First-principles data

orthorhombic perovskite RhPrO3, at T = 600 K by r2SCAN -> lattice thermal conductivity κ_L 3.5 W m-1 K-1, κ_L (isotopically pure) 3.5 W m-1 K-1, lattice thermal conductivity at a grain size of 100 nm 2.9 W m-1 K-1, phonon thermal diffusivity 1.1 mm²/s, heat capacity at constant volume (C_v) 3.14 MJ/(m³ K), heat-capacity-weighted anharmonic linewidth-to-frequency ratio in percent 4.2
MoMnTeO6 [P2_12_12] by r2SCAN+U+rVV10 -> mean Mn on-site force constant 132 N/m, mean Mo on-site force constant 888 N/m, mean Te on-site force constant 399 N/m, mean O on-site force constant 233 N/m
NbScO4 [Pnc2] by r2SCAN -> maximum TSM electromechanical coupling k² 24.3 %, largest thin-film piezoelectric coefficient e_31,f 2.17 C m⁻², largest piezoelectric energy harvesting (PEH) figure of merit 18.8 GPa
WCuBa2O6 [I4/mmm] by r2SCAN -> root-mean-square displacement of Ba along one axis at 298 K 0.081 angstrom, root-mean-square displacement of Cu along one axis at 298 K 0.075 angstrom, root-mean-square displacement of W along one axis at 298 K 0.059 angstrom, root-mean-square displacement of O along one axis at 298 K 0.089 angstrom